| crystal | space group | case | method | remark | result | experimental value |
|---|---|---|---|---|---|---|
| Cd2Ag3AsO6 | C2/m | +3.6% shear, axes [010] and [100] | PBEsol | - | electronic density of states near the Fermi level (within about 0.4 eV) 0.149 states/eV per atom; ΔE vs. the undeformed cell 1.986 meV atom⁻¹; shearing stress (τ) 1.282 GPa | - |
| Y2SrF8 | P4/mmm | - | vdW-DF-C09 | - | bulk modulus K 71 GPa | - |
| CrVTi3N5 | R3m | biaxially strained by -1% in the (0001) plane | HSE06 | doubtful | V/N 9.1 Å^3/atom | - |
| Hg2Ag3CuSi2S8 | P1 | - | HSE06 | - | V/N 21.8 Å^3/atom | - |
| trigonal selenium | P3_121 | +4.5% shear, axes [11-20] and [0001] | mBJ | doubtful: the result may owe much to the strain of another method's geometry | strong-absorption onset (α = 10 μm⁻¹) 2.614 eV | - |
| ScCu | Pm-3m | on the lattice of ScAg | PET-OMAD-S (machine-learned potential) | - | polycrystalline longitudinal sound velocity 4.387 km/s; polycrystalline transverse sound velocity 2.499 km/s; elastic Debye temperature θD 308.2 K | - |
| AlIn3Se4 | P1 | P1 order with 50% unlike pairs | HSE06+D3 | - | V/N 28.9 Å^3/atom | - |
| HfTe2I2 | P-1 | - | rev-vdW-DF2 | - | direction-averaged hole mass mh (harmonic mean) 0.724 m_e | - |
| MnIn12 | Im-3 | at 2 GPa | r2SCAN | - | electronic density of states near the Fermi level (within about 0.4 eV) 0.457 states/eV per atom; DOS spin polarization near EF -15.87 %; highest spin magnetic moment among all atomic sites 3.984 μB | - |
| Zn5Hg2S7 | I-4m2 | - | Stillinger-Weber (force field) | - | V/N 21.2 Å^3/atom | - |
| phosphorus | R-3m | - | r2SCAN+D3(BJ) | - | average electron effective mass 0.44 m_e | P (black phosphorus, Cmce): electron mass 0.291 m_e (single crystal, cyclotron mass, field perpendicular to ac plane, 1.3-3.2 meV, cyclotron resonance) |
| AgPt6Zr | P4/mmm | - | WC | - | electronic density of states near the Fermi level (within about 0.2 eV) 0.868 states/eV per atom | - |